[DFT (PBE)] Fe3GaB (Pm-3m), spins ferromagnetic: magnetic moment = 0.90 μB/atom